Simulation summary

Compound  Symmetry  Case  Method  Result  experiment
IrSb3  Im-3  at 300 K  r2SCAN  lattice contribution to the thermal conductivity 17 W/m·K; lattice contribution to thermal conductivity in the isotopically pure limit 17 W/m·K; κ_lat (grain size 100 nm) 6.1 W/m·K; lattice thermal diffusivity 11 mm²/s; isochoric heat capacity per unit volume 1.56 MJ/(m³ K); Cv-weighted anharmonic phonon linewidth as % of frequency 0.21  thermal conductivity 9 W/(m K) (skutterudite, 300 K)
BaCu2S2 (barium copper sulfide)  Pnma, no. 62  -  r2SCAN+SOC  a-axis electrical conductivity per relaxation time σ/τ of the undoped material at 600 K 9e-06 ×10¹⁸ per Ω m s; intrinsic electrical conductivity in the b direction divided by the relaxation time at 600 K 4.3e-05 ×10¹⁸ per Ω m s; undoped conductivity σ along lattice vector c divided by scattering time τ at 600 K 7.1e-06 ×10¹⁸ per Ω m s  -